Computed values

compound & system & theory & remark & Ti···O separation of the attacked centre and the leaving atom [Å] & Ti···N separation of the attacked centre and the guest molecule's N [Å] & d(N_molecule–H_transferred) [Å] & distance between the leaving O and the transferred H [Å] \\
\hline
amorphous SrTiO3 & reaction Ti-O + NH3 → Ti-NH2 + H-O of one molecule with one Ti-O bond, at one 1.83 Å bond picked as typical, with the attacked Ti bonded to 5 O, and the leaving O to 2 Ti and 2 Sr at angles of 90°, 94° and 129° to the bond, in the product & r²SCAN+rVV10 & a learned potential made the glass; other bonds change too; the attacked bond doesn't fully break & 2.17 & 1.99 & 3.59 & 1.01 \\
TiSi2O6 with an amorphous structure & reaction Ti-O + NH3 → Ti-NH2 + H-O of one molecule with one Ti-O bond, initial state with the molecule next to one typical site: 1.93 Å bond, target Ti with 5 O neighbors, leaving O with 3 Ti neighbors, angles to the bond 92° and 128° & r²SCAN+rVV10 & a learned potential made the glass; other bonds change too & 1.84 & 3.29 & 1.02 & 2.92 \\